Computed values

When Ba₃In₂PuO₉ in P3̄m1, #164 is calculated with DFT-HSE06, the computed E_gap is 2.35 eV.
When TaMn₄Al in F4̄3m, #216 is calculated with DFT-r2SCAN, the abs(m_spin) on Mn (SOC) is 2.21 μB.
We ran DFT-r2SCAN on Hf3NbAl2 in P-3m1 and found that its mean Bader atomic volume of hafnium is 17.6 Å³, its mean Bader atomic volume of niobium is 20.7 Å³ and its mean Bader atomic volume of aluminum is 20.4 Å³.
When Nb₂MnFe₃ in P6₃/mmc, #194 is calculated with r2SCAN + spin-orbit coupling, the net spin magnetization is 0.30 T.